compound	symmetry	case	method	remark	result	experiment
(10-10) WCoGe surface	P-62m, No. 189	thickness t = 20.7 Å	PBEsol	-	computed bandgap 0.00 eV	-
Y₂AgNi₃Ge₄	C222, No. 21	Zn substituting for Ge (site 2 of 3), on 1 of 12 sublattice sites	PBEsol	-	substitutional energy 0.53 eV	-
(110) FeCoNi surface	P4/mmm, No. 123	thickness t = 3.5 Å	r2SCAN	-	E_surf 2.43 J m⁻²	-
cubic perovskite BaZrO₃	-	Cr substituting for Zr, 12.5% Cr-doped	r²SCAN+rVV10	-	total spin moment per cell 2 μ_B; maximum site-projected spin moment 1.935 μ_B	-
ScIrNiIn	F-43m	neutral Ni vacancy, 32-atom cell, from the pure elements	PBEsol	-	E_form 0.34 eV	-
(010) Ca₂RhGeSn surface	C2/m, No. 12	thickness t = 6.6 Å	HSE06	-	work function Φ 3.59 eV	-
Mg₂VI₆	P-31m, No. 162	isolated sheet, 2-layer slab	HSE06+D3	-	net magnetization 0.33 μB/atom	-
Ga₂Al₄P₃As₃	P3m1, No. 156	Ge substituting for Ga (site 1 of 2), on 1 of 8 sublattice sites	MS2	doubtful: the moment doesn't fit the electron count, so bands are partly filled on this k-mesh	computed width of the largest electronic gap close to EF 0.647 eV; computed electronic gap between occupied and empty levels 0.000 eV	-
Hg₂ZnSTe₂	P3m1, No. 156	Li substituting for Hg (next to 4 Te), on 1 of 8 sublattice sites	vdW-DF-C09	doubtful	total spin moment per cell 0.004 μ_B; maximum site-projected spin moment 0.001 μ_B	-
(11-20) SrTiF₆ surface	R-3m, No. 166	thickness t = 7.2 Å	HSE06	-	computed direct gap Eg,dir 7.119 eV	-
TiVWFe₉	R3m, No. 160	-	r2SCAN	doubtful	N(E) within ~0.4 eV of EF 0.946 states/eV per atom; spin polarization P close to the Fermi level -77.35 %; maximum site-projected spin moment 2.160 μ_B	-
(100) Zr₄NiCu surface	I422, No. 97	thickness t = 9.8 Å	PBEsol	-	work function Φ 3.23 eV	-
Ni2CuTeS5	Cm	-	r²SCAN+D3(BJ)	doubtful: the cell and its end members may not have kept one structure	mixing energy relative to Ni₂CuTe₆ and Ni₂CuS₆ in the C2/m structure 49.27 meV/atom	-
AgSn₅	Fmmm, No. 69	neutral vacancy on the Sn sublattice (10-fold site), periodic cell with 24 atoms	PBEsol	-	mean radial shift ⟨Δr⟩ of the defect's first neighbours (negative if inward) -0.152 Å; largest host-atom relaxation distance 0.244 Å	-
MgTe	F-43m, No. 216	-	PBEsol	-	electron effective mass 0.16 m₀	-
TiV2Sn	P42/mmc	-	HISS	-	N(E) within ~0.4 eV of EF 0.828 states/eV per atom	-
(11-20) La₆Co₂Pd surface	P-31m, No. 162	thickness t = 10.4 Å	r²SCAN+rVV10	-	E_surf 0.94 J m⁻²	-
Zr2S3	P-31c	neutral S vacancy, 40-atom cell, Zr-rich	HSE06	doubtful: it includes the strain energy of another functional's geometry	E_form 1.40 eV	-
(10-11) ilmenite-type MgTiO₃ surface	-	thickness t = 4.2 Å	HISS	-	computed direct gap Eg,dir 6.028 eV	bulk MgTiO3 (R-3): band gap 3.7 eV (298 K)
(010) MgBe₂Te₃ surface	Cc, No. 9	thickness t = 6.3 Å	r²SCAN+D3(BJ)	-	conduction band minimum below the vacuum level 3.37 eV	-
TaNO	C2/m	Re substituting for Ta (next to 3 N and 3 O), 1 in 12	r²SCAN+rVV10	doubtful: it includes the strain energy of another functional's geometry	substitutional energy 5.57 eV	-
(11-20) Y₂Ga₂Se surface	R-3m, No. 166	thickness t = 4.1 Å	rSCAN	-	work function Φ 3.75 eV	-
TiMoB4	P6/mmm	O substituting for B, 1 in 16	HSEsol	-	N(E) within ~0.4 eV of EF 0.236 states/eV per atom	-
SrLa₂ZrO₆	R3, No. 146	-	r2SCAN	-	formation energy -3.63 eV per atom	-